Calculated properties

C20H30N8O8 [P-1] by r²SCAN+rVV10 => electron effective mass at 18° from the normal to the ac plane 8.5 m_0
BaSrTi2O6 [I4mm] by DFT (r2SCAN) => in-plane electron effective mass m*_ab 0.47 m_0, electron effective mass along [001] 10 m_0
CsTlSe4 (cesium thallium selenide) [Cm] by r²SCAN+rVV10 => electron effective mass along the b axis 0.065 m_0, electron m* at 9° relative to the a axis 0.93 m_0, electron effective mass at 9° from c* 3.7 m_0
K3BiCl6 [P21/c] by r²SCAN+rVV10 => electron effective mass along the b axis 1.7 m_0, m_e* along a 3.8 m_0, out-of-plane (⊥ ab) electron effective mass m* 7.4 m_0
TlMgScCl6 (thallium magnesium scandium chloride) [P-31c] by r²SCAN+rVV10 => in-plane electron effective mass m*_ab 7.2 m_0, electron effective mass along [001] 4.4 m_0
BaSnF6 (barium tin fluoride) [R-3] by DFT (r2SCAN) => in-plane electron effective mass m*_ab 0.67 m_0, electron effective mass along [001] 0.65 m_0
TlMo3O8 (thallium molybdenum oxide) [C2/m] by r²SCAN+U => m_e* along a 2.0 m_0, electron effective mass along the b axis 2.2 m_0, out-of-plane (⊥ ab) electron effective mass m* 13 m_0
KCeON [R3m] by DFT (r2SCAN) => in-plane electron effective mass m*_ab 10 m_0
Li3Tb2HoSe6 [C2/m] by DFT (r2SCAN) => m_e* along a 0.41 m_0, electron effective mass along the b axis 0.41 m_0, out-of-plane (⊥ ab) electron effective mass m* 0.54 m_0
CuCo3(PO4)4 [Pm] by r²SCAN+U => electron effective mass along the b axis 0.54 m_0, electron m* at 23° relative to [101] 34 m_0
C12H12Br6N6Re [P-1] by r²SCAN+rVV10 => electron m* at 13° relative to [1−10] 15 m_0, electron m* at 13° relative to [11−1] 17 m_0
MnCrNbO6 (manganese chromium niobium oxide) [P4_2nm] by r²SCAN+U => in-plane electron effective mass m*_ab 1.2 m_0, electron effective mass along [001] 5.8 m_0
Pb3Bi2Po2S4 [R-3m] by r²SCAN+rVV10 => in-plane electron effective mass m*_ab 0.11 m_0, electron effective mass along [001] 0.15 m_0
K2NaSbF6 [P21/c] by DFT (r2SCAN) => electron m* at 19° relative to the a axis 1.3 m_0, electron effective mass at 19° from c* 1.6 m_0, electron effective mass along the b axis 1.6 m_0
Rh2Se2BrCl [Cm] by r²SCAN+rVV10 => m_e* (9° from [001]) 0.33 m_0, electron effective mass along the b axis 0.68 m_0, effective mass of electrons at an angle of 9° to the normal of the (100) plane 1.3 m_0
Ba2CuAmO6 [I4/mmm] by DFT (r2SCAN) => in-plane electron effective mass m*_ab 5.3 m_0
KZn(BH4)Cl2 [P2_1/m] by DFT (r2SCAN) => electron m* at 4° relative to [10−1] 0.58 m_0, electron effective mass along the b axis 0.60 m_0, electron m* at 11° relative to [101] 0.82 m_0
RbLiMgBr4 [P21/m] by r²SCAN+rVV10 => electron m* at 2° relative to [101] 0.35 m_0, electron effective mass along the b axis 0.37 m_0, electron m* at 16° relative to [10−1] 0.38 m_0
KMoH2Br8 [P-1] by r²SCAN+U+rVV10 => electron m* at 4° relative to the a axis 0.35 m_0, m_e* at 5° from b 1.1 m_0
TlBaMoF6 (thallium barium molybdenum fluoride) [P-31c] by r²SCAN+U => in-plane electron effective mass m*_ab 2.1 m_0, electron effective mass along [001] 0.36 m_0
C12H8BrF3N2O3 [P-1] by r²SCAN+rVV10 => electron m* at 18° relative to [1−1−1] 11 m_0, effective mass of electrons at an angle of 17° to the normal of the (100) plane 25 m_0, electron m* at 17° relative to [01−1] 41 m_0
Rb2NpBr4Cl2 [C2/m] by r²SCAN+rVV10 => electron effective mass along the b axis 3.1 m_0, m_e* along a 8.2 m_0
Ni2O(SO4) [C2/m] by r²SCAN+U => m_e* along a 6.7 m_0, electron effective mass along the b axis 17 m_0
K5AuO2Te [P4/mmm] by r²SCAN+rVV10 => in-plane electron effective mass m*_ab 0.80 m_0, electron effective mass along [001] 1.6 m_0